At the r2SCAN meta-GGA level, Si substituting for Mo at the coincidence interface of tetragonal MoSi2(110) with Ta-terminated WC-type TaN(0001) (substituting on the most open Mo site, one antisite atom per 0.71 nm², matched at 4:9 surface cells, rotated by 0.1°, TaN strained by 2.8% and 2.5%) (remark: not checked against measurements; an idealized interface, with no sites tried inside the TaN) shows an E_seg relative to a substitutional site in bulk MoSi2 (negative if bound) of -3.74 eV.
According to RPBE, Mn substituting for Si at the coincidence interface of tetragonal MoSi2(110) with N-terminated TiN(111) (one solute atom per 0.71 nm², matched at 4:9 surface cells, rotated by 0.1°, TiN strained by 0.9% and 0.6%) (remark: not checked against measurements; an idealized interface, with no sites tried inside the TiN; the solute relaxes over 1 Å off that site) has an energy of the solute at its most stable segregation site minus that on a substitutional site in bulk MoSi2 of -1.40 eV.
At the r2SCAN meta-GGA level, tetragonal MoSi2(110)/β-Si3N4(0001) coincidence interface with Mn substituting for Mo (substituting on the most open Mo site, one solute atom per 0.53 nm², matched at 3:1 surface cells, rotated by 29.9°, Si3N4 strained by 3.1% and 2.8%) (remark: not checked against measurements; an idealized interface, with no sites tried inside the Si3N4) shows an E_seg relative to a substitutional site in bulk MoSi2 (negative if bound) of -1.39 eV.
According to r2SCAN meta-GGA, Ti substituting for Si at the (211) twin boundary in C11b MoSi2 (substituting for Si 1.2 Å from the boundary plane, one solute atom per 0.85 nm²) (remark: not checked against measurements) has an E_seg relative to a substitutional site in bulk MoSi2 (negative if bound) of -0.74 eV.
According to r2SCAN meta-GGA, tetragonal MoSi2(110) ∥ Ru(0001) coincidence interface with P on an Mo site (in place of the most compressed Mo, solute density 1 per 1.24 nm², commensurate at 7:19 surface cells, rotated through 4.2°, Ru lattice strained by 1.6% and 1.3%) (remark: not checked against measurements; an idealized interface, with no sites tried inside the Ru) has an E_seg relative to a substitutional site in bulk MoSi2 (negative if bound) of -2.97 eV.
At the RPBE level, B substituting for Si at the coincidence interface of tetragonal MoSi2(110) with Si-terminated 3C-SiC(111) (one solute atom per 0.71 nm², matched at 4:9 surface cells, rotated by 0.1°, SiC strained by -2% and -2.3%) (remark: not checked against measurements; an idealized interface, with no sites tried inside the SiC; the solute relaxes over 1 Å off that site) shows an energy of the solute at its most stable segregation site minus that on a substitutional site in bulk MoSi2 of -0.28 eV.
According to r²SCAN+rVV10, Al-for-Si substitution at the commensurate interface of tetragonal MoSi2(110) with two-layer graphene (most compressed Si lattice site, one substitutional solute per 0.71 nm² of interface, 4:13 surface-cell coincidence, 13.9° rotation between lattices, graphene strain 2.1% / 1.8%) (remark: not checked against measurements; an idealized interface, with no sites tried inside the graphene) has an E_seg relative to a substitutional site in bulk MoSi2 (negative if bound) of 0.18 eV.